Calculated properties

formula  symmetry  theory  formation energy [eV/atom]
trigonal BaTiPoO6  P-31c, trigonal  DFT-r2SCAN  -2.20
RbTaF6  R-3  DFT-r2SCAN  -3.52
monoclinic Rb4GeO4  P2_1/c, monoclinic  DFT-r2SCAN  -1.76
orthorhombic ErRuGe  Pnma, orthorhombic  DFT-r2SCAN  -0.80
Na2IrF6  P42/mnm  DFT-r2SCAN  -2.35
rhombohedral Sr2Ni16Ga  R3m, rhombohedral  DFT-r2SCAN  -0.02
monoclinic K6AtCl5  C2/m, monoclinic  r²SCAN+rVV10  -2.13
Mg3PtAg  Cmcm  DFT-r2SCAN  -0.48
YMg3Pd4  P4/mmm  DFT-r2SCAN  -0.74
Sc6Te3SeS2  C2/m  DFT-r2SCAN  -1.66
monoclinic Ba4MgPu3O12  C2/m, monoclinic  r²SCAN+U  -3.20
tetragonal Yb3Ag2  P4/mbm, tetragonal  DFT-r2SCAN  -0.31